Q: What does MACE-MPA-0 (machine-learned potential) give for orthorhombic Ti2NBr [#25] (+0.75% isotropic strain within the (001) plane)?
A: The volume is 15 Å³ per atom.

Task: estimate the DFT (LDA) result for monoclinic AgZn2InSe4 [#6].
Answer: shortest bond length from In to its first coordination sphere 2.500 Å and distance from In to its farthest first-shell neighbor 2.635 Å

Task: estimate the rSCAN result for trigonal CdGe2Te3 [#164] (remark: doubtful).
Answer: DOS within ~0.2 eV of EF 0.065 states/eV per atom

Q: What does PBE+U give for orthorhombic K2NiFeF7 [#74]?
A: The largest on-site spin moment is 4.420 μ_B.

Task: estimate the DFT (LDA) result for rhombohedral Mo3IrO8 [#148] (ε_biax = -2.4% in the (0001) plane, all other strains zero).
Answer: net magnetic moment μ 0.2 μ_B/atom

Task: estimate the r²SCAN+D3(BJ) result for monoclinic BiSe [#14] (remark: doubtful: it includes the strain energy of another functional's geometry).
Answer: heat of formation -0.2 eV/atom
In experiments on BiSe (P-3m1), the formation enthalpy is -46.1 kJ/mol (298.15 K).

Task: estimate the DFT (LDA) result for rhombohedral Ge2BiSbTe5 [#160] (-1% isotropic strain within the (0001) plane).
Answer: volume 29 Å³ per atom

Q: What does vdW-DF2 give for trigonal GeBi3GaTe7 [#156] (remark: doubtful: it includes the strain energy of another functional's geometry)?
A: The heat of formation is -0.1 eV/atom.

Q: What does GFN1-xTB (tight binding) give for rhombohedral SnSi6Ge7 [#146]?
A: The bulk modulus B is 76 GPa.

Task: estimate the BLYP result for HfWO4 [Pc] (remark: doubtful: the average over energy may be far from the value at the Fermi level itself, and can even change the other way).
Answer: DOS within ~0.4 eV of EF 0.358 states/eV per atom

Task: estimate the DFT-PBEsol result for monoclinic Pd2HgAg [#12] (+1% isotropic strain within the (010) plane).
Answer: density of states at the Fermi level 0.444 states/eV per atom, E_strained − E_unstrained 2.525 meV per atom and average in-plane normal stress (+ tensile, − compressive) 2.259 GPa

Task: estimate the r²SCAN+D4 result for tetragonal ordered CdS0.5Se0.5 [#123].
Answer: volume 21 Å³ per atom

Q: What does DFT-PBE give for AgAlSSe [R3m] (+3% biaxial strain in the (0001) plane, other dimensions held)?
A: The min. optical phonon freq. at Γ (imag. as negative) is 51.86 cm⁻¹.

Q: What does PET-OMAD-S (machine-learned potential) give for rhombohedral ScGa2AlO6 [#146] (+2.4% strain applied along the [0001] axis)?
A: The volume is 10 Å³ per atom.

Q: What does vdW-DF-cx give for hexagonal GaS [#194]?
A: The volume is 18 Å³ per atom.

Task: estimate the MACE-MPA-0 (machine-learned potential) result for Nb2IrCo5 [Amm2].
Answer: bulk modulus B 255 GPa

Q: What does DFT-PBE give for NbNF [Cmmm]?
A: The DOS within ~0.2 eV of EF is 0.512 states/eV per atom.

Task: estimate the optB86b-vdW result for monoclinic Ti4RuNi3Si4 [#6].
Answer: calculated energy gap 0.0 eV

Q: What does DFT-PBEsol give for tetragonal YSc4N5 [#87] (-1% isotropic strain within the (110) plane) (remark: without LO-TO splitting)?
A: The highest Γ-point phonon frequency is 574 cm⁻¹.

Task: estimate the DFT (r2SCAN) result for MnFe2Co3 [Cmmm] (remark: doubtful).
Answer: DOS within ~0.2 eV of EF 0.183 states/eV per atom and spin polarisation near the Fermi level 58.99 %

Task: estimate the DFT-PBE result for monoclinic Al4P2AsSb [#8].
Answer: orientationally averaged effective hole mass (harmonic average) 0.255 m_0

Q: What does MACE-MPA-0 (machine-learned potential) give for Mg5S4Se [R3m]?
A: The volume is 24 Å³ per atom.

Q: What does DFT-PBEsol give for orthorhombic MnFeNi2P2 [#31] (+1% isotropic strain within the (001) plane)?
A: The distance from Mn to its farthest first-shell neighbor is 2.366 Å and the lattice strain Δd/d0 of the (001) planes is -0.830 %.

Q: What does DFT-PBE give for monoclinic CdCuF3 [#10]?
A: The CBM effective mass is 0.83 m_0.

Q: What does vdW-DF-cx give for ScZnAlO4 [R3m] (-2% biaxial strain in the (0001) plane)?
A: The CBM effective mass is 0.42 m_0.

Q: What does DFT (LDA) give for orthorhombic CuAlSiSe4 [#40] (remark: doubtful)?
A: The DOS within ~0.4 eV of EF is 0.291 states/eV per atom.

Task: estimate the DFT-PBEsol result for tetragonal Pb2SnTiO6 [#99] (-1% strain applied along the [100] axis).
Answer: volume 13 Å³ per atom

Q: What does PET-OMat-S (machine-learned potential) give for MgAl [R-3m] (-2% uniaxial strain along [1-100])?
A: The volume is 19 Å³ per atom.

Task: estimate the MACE-MPA-0 (machine-learned potential) result for Cd2SnSiN4 [Pc].
Answer: heat of formation -0.2 eV/atom

Q: What does DFT-PBE give for rhombohedral InBAsSb [#160]?
A: The heat of formation is 0.2 eV/atom.

Q: What does DFT (r2SCAN) give for tetragonal Zr2N2O [#139]?
A: The bulk modulus B is 157 GPa.

Q: What does WC give for zinc-blende AlAs [#216] (-1.5% strain applied along the [111] axis)?
A: The orientationally averaged effective hole mass (harmonic average) is 0.234 m_0.